Computed values

When Ag2HfO3 (space group C2/m) is calculated with r2SCANh, the theoretical minimum direct energy gap is 2.56 eV, the theoretical E<sub>g</sub> (with SOC) is 2.50 eV, the mass per unit volume is 8.18 g/cm3 and the E<sub>hull</sub> (compound itself excluded from the hull) is 39 meV/atom.
We ran hybrid DFT (HSE06) on Zn<sub>3</sub>SnMo<sub>4</sub>O<sub>16</sub> (space group Cm) and found that its theoretical minimum direct energy gap is 2.54 eV and its theoretical E<sub>g</sub> (with SOC) is 2.44 eV.
We ran hybrid DFT (HSE06) on CoSc<sub>2</sub>SbI<sub>2</sub> (space group P3m1) and found that its theoretical minimum direct energy gap is 1.50 eV and its theoretical E<sub>g</sub> (with SOC) is 1.08 eV.
We ran hybrid DFT (HSE06) on Cs2TeBrClF4 (space group P21/c) and found that its theoretical minimum direct energy gap is 4.60 eV and its theoretical E<sub>g</sub> (with SOC) is 4.45 eV.